{"compound": "tetragonal In3Ag4MgCa2", "space_group": "P-4m2, #115", "method": "DFT-LDA", "volume [Å³ per atom]": 22}
{"compound": "tetragonal AlBa2O4", "space_group": "I4/mmm, #139", "method": "DFT (PBEsol)", "remark": "without LO-TO splitting", "highest zone-center phonon [cm⁻¹]": 516}